Calculations on triclinic K<sub>2</sub>(NO<sub>2</sub>)(NO<sub>3</sub>) (#1) with r²SCAN yield a mass per unit volume of 2.07 g cm⁻³, an energy above the convex hull of competing phases of 18 meV/atom and an E<sub>coh</sub> of 3.82 eV/atom.
With r²SCAN, we obtain for Ti18Nb12B36N (Amm2) (no spin) a formation enthalpy of -0.92 eV/atom.
Calculations on InAsS4 (I-4) with r2SCAN+rVV10 yield a minimum CB to CB+1 separation ΔE<sub>min</sub> around the CBM of 1.28 eV, an effective electron mass m<sub>n</sub>* in the direction of lowest mass of 0.69 m_e, an effective electron mass m<sub>n</sub>* in the direction of largest mass of 1.00 m_e, an abs(E<sub>c</sub>↑ − E<sub>c</sub>↓) of 0.00 eV, a CB to CB+1 separation ΔE at the CBM k-point of 1.44 eV and a smallest energy separation to the next band among states near the valence band maximum of 0.26 eV.
Calculations on the (10-12) face of trigonal GeAs<sub>4</sub>Te<sub>7</sub> (#164) with r²SCAN (remark: may be polar) yield an E<sub>surf</sub> of 0.20 J m⁻².